Relaxed structures from a DFT study of a neutral P atom on As's site in clean GaAs(110), strained by +3.0% in its plane

They can include metastable forms and reference structures, such as a clean host or a free molecule. Learned potentials proposed many of the starting structures, and made any amorphous part.

A slab (As53Ga54H12P), relaxed in r2SCAN+rVV10 with the first 24 atoms held:
120
Lattice="12.34 0 0 0 11.6343 0 0 0 30" pbc="T T F"
H 0 0.541 6.032
H 4.113 0.541 6.032
H 8.227 0.541 6.032
H 2.057 3.846 6
H 6.17 3.846 6
H 10.283 3.846 6
H 0 6.358 6.032
H 4.113 6.358 6.032
H 8.227 6.358 6.032
H 2.057 9.663 6
H 6.17 9.663 6
H 10.283 9.663 6
As 0 1.454 7.26
As 4.113 1.454 7.26
As 8.227 1.454 7.26
Ga 2.057 2.909 7.26
Ga 6.17 2.909 7.26
Ga 10.283 2.909 7.26
As 0 7.271 7.26
As 4.113 7.271 7.26
As 8.227 7.271 7.26
Ga 2.057 8.726 7.26
Ga 6.17 8.726 7.26
Ga 10.283 8.726 7.26
Ga 0 5.725 9.189
Ga 4.113 5.724 9.188
Ga 8.227 5.725 9.188
Ga 0 11.542 9.188
Ga 4.113 11.541 9.188
Ga 8.227 11.541 9.188
As 2.057 4.302 9.256
As 6.17 4.302 9.256
As 10.283 4.302 9.256
As 2.057 10.119 9.256
As 6.17 10.119 9.256
As 10.283 10.119 9.256
As 0 1.389 11.169
As 4.113 1.389 11.168
As 8.227 1.389 11.169
Ga 2.057 2.813 11.206
Ga 6.17 2.813 11.206
Ga 10.283 2.813 11.207
As 0 7.206 11.17
As 4.113 7.206 11.169
As 8.227 7.206 11.17
Ga 2.057 8.63 11.206
Ga 6.17 8.63 11.207
Ga 10.283 8.63 11.207
Ga 0 5.724 13.147
Ga 4.113 5.724 13.146
Ga 8.227 5.724 13.147
Ga 0 11.542 13.147
Ga 4.113 11.541 13.145
Ga 8.227 11.541 13.147
As 2.057 4.299 13.166
As 6.17 4.299 13.166
As 10.283 4.299 13.167
As 2.057 10.116 13.166
As 6.17 10.116 13.166
As 10.283 10.116 13.167
As -0.001 1.388 15.122
As 4.113 1.388 15.119
As 8.227 1.388 15.122
Ga 2.057 2.813 15.13
Ga 6.17 2.813 15.13
Ga 10.283 2.814 15.132
As 0 7.205 15.122
As 4.113 7.205 15.121
As 8.227 7.205 15.122
Ga 2.056 8.63 15.13
Ga 6.171 8.63 15.13
Ga 10.283 8.63 15.131
As 2.057 4.304 17.092
As 6.17 4.304 17.092
As 10.283 4.304 17.095
Ga 0 5.73 17.104
Ga 4.114 5.73 17.1
Ga 8.226 5.73 17.104
As 2.056 10.12 17.091
As 6.171 10.12 17.091
As 10.283 10.118 17.094
Ga 0 11.546 17.101
Ga 4.113 11.545 17.096
Ga 8.227 11.546 17.101
As 0.001 1.382 19.078
As 4.113 1.378 19.071
As 8.226 1.382 19.078
Ga 2.06 2.817 19.05
Ga 6.167 2.817 19.05
Ga 10.283 2.817 19.054
As 0.003 7.198 19.083
As 4.113 7.202 19.075
As 8.224 7.198 19.083
Ga 2.059 8.638 19.053
Ga 6.168 8.638 19.053
Ga 10.283 8.632 19.055
As 2.063 4.328 21.034
As 6.163 4.328 21.034
As 10.283 4.328 21.036
As 10.283 10.147 21.033
As 2.061 10.15 21.036
As 6.166 10.15 21.036
Ga 0.002 5.747 21.108
Ga 8.225 5.747 21.108
Ga 4.114 5.755 21.098
Ga 0.002 11.566 21.1
Ga 4.114 11.579 21.108
Ga 8.225 11.566 21.1
Ga 2.1 2.397 22.508
Ga 6.126 2.396 22.508
Ga 10.284 2.415 22.537
Ga 2.058 8.238 22.534
Ga 6.169 8.238 22.534
Ga 10.284 8.236 22.533
P 4.113 1.289 23.061
As 0.023 1.252 23.187
As 8.204 1.251 23.187
As 0.001 7.071 23.195
As 4.113 7.069 23.192
As 8.226 7.071 23.195

A slab (As53Ga54H12P), relaxed in r2SCAN+rVV10 with the first 24 atoms held:
120
Lattice="12.34 0 0 0 11.6343 0 0 0 30" pbc="T T F"
H 0 0.541 6.032
H 4.113 0.541 6.032
H 8.227 0.541 6.032
H 2.057 3.846 6
H 6.17 3.846 6
H 10.283 3.846 6
H 0 6.358 6.032
H 4.113 6.358 6.032
H 8.227 6.358 6.032
H 2.057 9.663 6
H 6.17 9.663 6
H 10.283 9.663 6
As 0 1.454 7.26
As 4.113 1.454 7.26
As 8.227 1.454 7.26
Ga 2.057 2.909 7.26
Ga 6.17 2.909 7.26
Ga 10.283 2.909 7.26
As 0 7.271 7.26
As 4.113 7.271 7.26
As 8.227 7.271 7.26
Ga 2.057 8.726 7.26
Ga 6.17 8.726 7.26
Ga 10.283 8.726 7.26
Ga 0 5.725 9.188
Ga 4.113 5.724 9.188
Ga 8.227 5.724 9.188
Ga 0 11.542 9.188
Ga 4.113 11.542 9.188
Ga 8.227 11.542 9.188
As 2.057 4.302 9.255
As 6.17 4.302 9.256
As 10.283 4.302 9.255
As 2.057 10.119 9.256
As 6.17 10.119 9.255
As 10.283 10.119 9.256
As 0 1.388 11.169
As 4.113 1.389 11.169
As 8.227 1.389 11.169
Ga 2.056 2.813 11.206
Ga 6.17 2.813 11.208
Ga 10.284 2.813 11.206
As 0 7.206 11.169
As 4.113 7.205 11.168
As 8.227 7.205 11.168
Ga 2.057 8.63 11.207
Ga 6.17 8.629 11.206
Ga 10.283 8.63 11.207
Ga 0 5.726 13.146
Ga 4.113 5.724 13.145
Ga 8.227 5.724 13.145
Ga 0 11.541 13.147
Ga 4.113 11.541 13.145
Ga 8.227 11.541 13.145
As 2.056 4.299 13.166
As 6.17 4.298 13.169
As 10.284 4.299 13.166
As 2.057 10.116 13.167
As 6.17 10.116 13.165
As 10.283 10.116 13.167
As 0 1.383 15.124
As 4.113 1.388 15.12
As 8.227 1.388 15.12
Ga 2.055 2.812 15.129
Ga 6.17 2.811 15.133
Ga 10.285 2.812 15.129
As 0 7.208 15.122
As 4.113 7.206 15.117
As 8.227 7.206 15.117
Ga 2.058 8.633 15.133
Ga 6.17 8.631 15.128
Ga 10.282 8.632 15.133
As 2.056 4.302 17.089
As 6.17 4.307 17.092
As 10.284 4.302 17.089
Ga 0 5.73 17.099
Ga 4.113 5.731 17.095
Ga 8.227 5.732 17.095
As 2.063 10.12 17.099
As 6.17 10.121 17.09
As 10.277 10.12 17.099
Ga 0 11.54 17.105
Ga 4.119 11.553 17.103
Ga 8.221 11.553 17.103
Ga 2.056 2.813 19.048
Ga 10.284 2.813 19.048
Ga 6.17 8.635 19.048
As 0 1.375 19.08
As 4.121 1.391 19.08
As 8.219 1.391 19.08
Ga 6.17 2.853 19.073
As 0 7.203 19.074
As 4.122 7.189 19.077
As 8.218 7.189 19.077
Ga 2.064 8.632 19.06
Ga 10.276 8.632 19.06
As 2.068 4.333 21.018
P 6.17 4.329 20.988
As 10.273 4.333 21.018
As 2.064 10.146 21.043
As 6.17 10.146 21.032
As 10.277 10.146 21.043
Ga 4.169 5.706 21.08
Ga 8.172 5.706 21.08
Ga 0 5.75 21.09
Ga 0 11.562 21.108
Ga 4.119 11.576 21.104
Ga 8.221 11.576 21.104
Ga 2.055 2.428 22.517
Ga 10.285 2.428 22.517
Ga 6.17 2.493 22.455
Ga 2.065 8.212 22.517
Ga 6.17 8.224 22.518
Ga 10.275 8.212 22.517
As 0 1.263 23.187
As 4.139 1.305 23.166
As 8.201 1.305 23.166
As 4.127 7.038 23.165
As 8.213 7.038 23.165
As 0 7.06 23.182

A slab (As53Ga54H12P), relaxed in r2SCAN+rVV10 with the first 24 atoms held:
120
Lattice="12.34 0 0 0 11.6343 0 0 0 30" pbc="T T F"
H 0 0.541 6.032
H 4.113 0.541 6.032
H 8.227 0.541 6.032
H 2.057 3.846 6
H 6.17 3.846 6
H 10.283 3.846 6
H 0 6.358 6.032
H 4.113 6.358 6.032
H 8.227 6.358 6.032
H 2.057 9.663 6
H 6.17 9.663 6
H 10.283 9.663 6
As 0 1.454 7.26
As 4.113 1.454 7.26
As 8.227 1.454 7.26
Ga 2.057 2.909 7.26
Ga 6.17 2.909 7.26
Ga 10.283 2.909 7.26
As 0 7.271 7.26
As 4.113 7.271 7.26
As 8.227 7.271 7.26
Ga 2.057 8.726 7.26
Ga 6.17 8.726 7.26
Ga 10.283 8.726 7.26
Ga 0 5.724 9.188
Ga 4.113 5.724 9.187
Ga 8.226 5.724 9.188
Ga 0 11.542 9.188
Ga 4.113 11.543 9.191
Ga 8.227 11.542 9.188
As 2.057 4.301 9.256
As 6.17 4.301 9.256
As 10.283 4.302 9.255
As 2.057 10.12 9.255
As 6.17 10.12 9.255
As 10.283 10.119 9.255
As -0.001 1.389 11.169
As 4.113 1.388 11.175
As 8.228 1.389 11.169
Ga 2.057 2.812 11.206
Ga 6.17 2.812 11.206
Ga 10.283 2.815 11.206
As 0 7.206 11.168
As 4.113 7.206 11.167
As 8.226 7.206 11.168
Ga 2.057 8.63 11.205
Ga 6.17 8.63 11.205
Ga 10.283 8.629 11.205
Ga 0.002 5.727 13.146
Ga 4.113 5.726 13.144
Ga 8.225 5.727 13.146
Ga -0.001 11.54 13.145
Ga 8.228 11.54 13.145
As 2.057 4.3 13.164
As 6.17 4.3 13.164
As 10.283 4.302 13.166
As 2.056 10.116 13.165
As 6.17 10.116 13.165
As 10.283 10.112 13.167
Ga 4.113 11.54 13.154
As 0.001 1.387 15.118
As 4.113 1.389 15.131
As 8.226 1.387 15.118
Ga 2.058 2.813 15.125
Ga 6.169 2.813 15.125
Ga 10.283 2.81 15.125
As 0.007 7.204 15.125
As 4.113 7.206 15.119
As 8.22 7.204 15.125
Ga 2.063 8.638 15.132
Ga 6.164 8.638 15.132
Ga 10.283 8.624 15.131
As 2.066 4.29 17.094
As 6.161 4.29 17.094
As 10.283 4.301 17.086
Ga 0.005 5.719 17.1
Ga 4.113 5.726 17.095
Ga 8.222 5.72 17.1
As 2.066 10.134 17.094
As 6.161 10.134 17.094
As 10.283 10.12 17.087
Ga 0.001 11.545 17.098
Ga 8.226 11.545 17.099
Ga 4.113 11.586 17.142
Ga 2.109 2.781 19.042
Ga 6.117 2.781 19.042
Ga 10.283 2.819 19.046
Ga 2.055 8.635 19.041
Ga 6.171 8.634 19.041
Ga 10.283 8.632 19.045
As 0.012 1.383 19.071
P 4.113 1.385 19.058
As 8.215 1.383 19.071
As 0.001 7.196 19.068
As 4.113 7.198 19.07
As 8.226 7.196 19.068
As 2.067 4.318 21.012
As 6.16 4.318 21.012
As 10.283 4.33 21.026
As 10.283 10.148 21.023
As 2.065 10.163 21.006
As 6.162 10.163 21.006
Ga 4.114 11.609 21.019
Ga 0.007 5.743 21.084
Ga 4.113 5.75 21.094
Ga 8.219 5.743 21.084
Ga 0.001 11.568 21.09
Ga 8.226 11.568 21.09
Ga 2.056 2.417 22.52
Ga 6.171 2.417 22.52
Ga 10.283 2.417 22.524
Ga 10.283 8.23 22.512
Ga 2.066 8.253 22.508
Ga 6.16 8.253 22.508
As 4.113 1.237 23.144
As 0 1.251 23.182
As 8.226 1.251 23.182
As 0.012 7.077 23.166
As 4.113 7.079 23.177
As 8.215 7.077 23.166

A slab (As53Ga54H12P), relaxed in r2SCAN+rVV10 with the first 24 atoms held:
120
Lattice="12.34 0 0 0 11.6343 0 0 0 30" pbc="T T F"
H 0 0.541 6.032
H 4.113 0.541 6.032
H 8.227 0.541 6.032
H 2.057 3.846 6
H 6.17 3.846 6
H 10.283 3.846 6
H 0 6.358 6.032
H 4.113 6.358 6.032
H 8.227 6.358 6.032
H 2.057 9.663 6
H 6.17 9.663 6
H 10.283 9.663 6
As 0 1.454 7.26
As 4.113 1.454 7.26
As 8.227 1.454 7.26
Ga 2.057 2.909 7.26
Ga 6.17 2.909 7.26
Ga 10.283 2.909 7.26
As 0 7.271 7.26
As 4.113 7.271 7.26
As 8.227 7.271 7.26
Ga 2.057 8.726 7.26
Ga 6.17 8.726 7.26
Ga 10.283 8.726 7.26
Ga 0 5.726 9.189
Ga 4.114 5.724 9.188
Ga 8.227 5.724 9.188
Ga 0 11.541 9.187
Ga 4.114 11.542 9.188
Ga 8.226 11.542 9.188
As 2.056 4.302 9.256
As 6.17 4.3 9.26
As 10.284 4.302 9.256
As 2.057 10.12 9.255
As 6.17 10.12 9.255
As 10.283 10.12 9.255
As 0 1.384 11.17
As 4.113 1.389 11.168
As 8.227 1.389 11.168
Ga 2.055 2.811 11.205
Ga 6.17 2.811 11.214
Ga 10.284 2.811 11.205
As 0 7.209 11.168
As 4.114 7.207 11.166
As 8.226 7.207 11.166
Ga 2.059 8.632 11.206
Ga 6.17 8.631 11.204
Ga 10.281 8.632 11.206
Ga 0 5.722 13.141
Ga 4.115 5.724 13.141
Ga 8.225 5.724 13.141
Ga 0 11.534 13.147
Ga 4.12 11.549 13.149
Ga 8.221 11.549 13.148
As 2.057 4.298 13.163
As 6.17 4.3 13.175
As 10.283 4.298 13.163
As 2.064 10.115 13.17
As 6.17 10.116 13.164
As 10.276 10.115 13.17
As 0 1.387 15.116
As 4.123 1.401 15.123
As 8.217 1.401 15.123
Ga 2.057 2.811 15.126
Ga 10.283 2.811 15.126
As 0 7.203 15.114
As 4.123 7.19 15.124
As 8.217 7.19 15.124
Ga 2.063 8.62 15.129
Ga 6.17 8.626 15.123
Ga 10.277 8.62 15.129
Ga 6.17 2.854 15.171
As 2.069 4.304 17.083
P 6.17 4.299 17.079
As 10.271 4.304 17.083
Ga 0 5.729 17.092
Ga 4.167 5.689 17.091
Ga 8.173 5.689 17.091
As 2.059 10.119 17.082
As 6.17 10.119 17.083
As 10.281 10.119 17.082
Ga 0 11.543 17.092
Ga 4.114 11.547 17.091
Ga 8.226 11.547 17.091
Ga 2.057 2.817 19.039
Ga 10.283 2.817 19.039
Ga 6.17 2.857 18.983
Ga 2.063 8.625 19.033
Ga 6.17 8.631 19.04
Ga 10.276 8.625 19.033
As 0 1.381 19.065
As 4.123 1.396 19.055
As 8.217 1.396 19.055
As 0 7.197 19.067
As 4.123 7.184 19.057
As 8.217 7.184 19.057
As 2.057 4.33 21.02
As 6.17 4.331 20.992
As 10.283 4.33 21.02
As 2.065 10.149 21.008
As 6.17 10.148 21.016
As 10.275 10.149 21.008
Ga 0 5.751 21.092
Ga 4.115 5.751 21.088
Ga 8.225 5.75 21.088
Ga 0 11.563 21.082
Ga 4.121 11.578 21.079
Ga 8.22 11.578 21.079
Ga 2.056 2.416 22.515
Ga 6.17 2.42 22.499
Ga 10.284 2.416 22.515
Ga 2.061 8.242 22.513
Ga 6.17 8.238 22.517
Ga 10.279 8.242 22.513
As 0 1.246 23.174
As 4.116 1.255 23.174
As 8.223 1.255 23.174
As 0 7.081 23.174
As 4.114 7.071 23.177
As 8.226 7.071 23.177

A slab (As53Ga54H12P), relaxed in r2SCAN+rVV10 with the first 24 atoms held:
120
Lattice="12.34 0 0 0 11.6343 0 0 0 30" pbc="T T F"
H 0 0.541 6.032
H 4.113 0.541 6.032
H 8.227 0.541 6.032
H 2.057 3.846 6
H 6.17 3.846 6
H 10.283 3.846 6
H 0 6.358 6.032
H 4.113 6.358 6.032
H 8.227 6.358 6.032
H 2.057 9.663 6
H 6.17 9.663 6
H 10.283 9.663 6
As 0 1.454 7.26
As 4.113 1.454 7.26
As 8.227 1.454 7.26
Ga 2.057 2.909 7.26
Ga 6.17 2.909 7.26
Ga 10.283 2.909 7.26
As 0 7.271 7.26
As 4.113 7.271 7.26
As 8.227 7.271 7.26
Ga 2.057 8.726 7.26
Ga 6.17 8.726 7.26
Ga 10.283 8.726 7.26
Ga 0 5.722 9.185
Ga 4.115 5.724 9.185
Ga 8.225 5.723 9.185
Ga 0 11.537 9.188
Ga 4.119 11.548 9.191
Ga 8.221 11.547 9.191
As 2.058 4.302 9.254
As 6.17 4.302 9.261
As 10.283 4.302 9.254
As 2.063 10.117 9.258
As 6.17 10.119 9.255
As 10.277 10.117 9.258
As 0 1.387 11.164
As 4.122 1.401 11.171
As 8.218 1.401 11.171
Ga 2.057 2.81 11.203
Ga 10.283 2.81 11.202
Ga 6.17 2.851 11.244
As 0 7.204 11.163
As 4.123 7.191 11.172
As 8.217 7.191 11.172
Ga 2.063 8.62 11.205
Ga 6.17 8.626 11.201
Ga 10.277 8.62 11.205
Ga 0 5.723 13.137
Ga 4.167 5.684 13.137
Ga 8.173 5.684 13.137
Ga 0 11.537 13.137
Ga 4.114 11.543 13.137
Ga 8.226 11.543 13.137
As 2.069 4.299 13.157
P 6.17 4.293 13.152
As 10.271 4.299 13.157
As 2.06 10.114 13.157
As 6.17 10.115 13.158
As 10.281 10.114 13.157
As 0 1.387 15.109
As 4.122 1.401 15.1
As 8.218 1.402 15.1
Ga 2.057 2.811 15.116
Ga 10.283 2.811 15.116
Ga 6.17 2.853 15.064
As 0 7.203 15.11
As 4.123 7.19 15.1
As 8.217 7.19 15.1
Ga 2.063 8.62 15.111
Ga 6.17 8.626 15.119
Ga 10.277 8.62 15.111
As 2.057 4.303 17.077
As 6.17 4.305 17.058
As 10.283 4.303 17.077
Ga 0 5.728 17.089
Ga 4.115 5.729 17.087
Ga 8.226 5.73 17.087
As 2.064 10.119 17.069
As 6.17 10.121 17.076
As 10.276 10.119 17.069
Ga 0 11.54 17.082
Ga 4.119 11.554 17.079
Ga 8.221 11.554 17.079
Ga 2.055 2.817 19.035
Ga 6.17 2.816 19.019
Ga 10.285 2.817 19.035
Ga 2.059 8.639 19.033
Ga 6.17 8.637 19.036
Ga 10.281 8.639 19.033
As 0 1.377 19.06
As 4.113 1.382 19.06
As 8.227 1.382 19.06
As 0 7.204 19.06
As 4.113 7.201 19.061
As 8.226 7.201 19.061
As 2.056 4.332 21.013
As 6.17 4.331 20.999
As 10.284 4.332 21.013
As 2.058 10.149 21.015
As 6.17 10.148 21.017
As 10.283 10.149 21.015
Ga 0 5.755 21.083
Ga 4.114 5.752 21.082
Ga 8.226 5.751 21.082
Ga 0 11.569 21.086
Ga 4.115 11.57 21.085
Ga 8.226 11.57 21.085
Ga 2.056 2.422 22.514
Ga 6.17 2.423 22.505
Ga 10.284 2.422 22.514
Ga 2.057 8.236 22.514
Ga 6.17 8.235 22.515
Ga 10.282 8.236 22.514
As 0 1.255 23.175
As 4.114 1.258 23.173
As 8.225 1.258 23.173
As 0 7.071 23.175
As 4.114 7.068 23.174
As 8.226 7.068 23.174
